- zinc-blende CdTe, tellurium divacancy, charge 0, atom: Cd with 3 Te at 2.77 Å, 3.4 Å from the defect: HSE06 ΔSCF on r²SCAN geometries (remark: such values missed their lab check, which had only other elements) change in cadmium 3d binding energy from its perfect-crystal value 0.46 eV